Computed values

Q: What does DFT (PBEsol) give for Co substituting for Ni at the Σ5 (310)[001] symmetric tilt grain boundary in fluorite NiSi2 (areal solute density 1/0.92 nm⁻²) (remark: not checked against measurements)?
A: The segregation energy at the most stable site, relative to a substitutional site in bulk NiSi2 (negative = favorable segregation) is 0.13 eV.